Within r²SCAN, a Ga atom (bonded to 4 O; to 5 O without the defect; 3.70 Å from the defect) at interstitial H (charge +1; as a hydroxyl; nearest metals Ga at 2.4 Å, In at 2.6 Å, In at 2.7 Å, In at 2.9 Å and Ga at 3.1 Å) in amorphous In-Ga oxide (In:Ga = 1:2) (remark: such values missed their lab check; a learned potential made the glass) is found to have a ⁷¹Ga quadrupole coupling C_Q (eQV_zz/h) of -12.7 MHz and a ηQ of 0.78.
Within rev-vdW-DF2, a 5-atom rhenium cluster adsorbed on the α-cristobalite SiO₂(101) surface bearing 2.4 trimethylsiloxy and 2.4 OH groups per nm² (unreacted with the surface) (remark: the same calculation in r2SCAN+rVV10 missed its lab check; may include a change of the surface itself; an atom lies within the surface; a lower flat form between the capping groups may have been missed; rests on an intact structure that is metastable against reacting with the surface; the flat form may be barely stable, or a saddle; the flat form isn't level) is found to have an energy difference between heaped or upright and flat-lying structures (former minus latter) of -3.08 eV.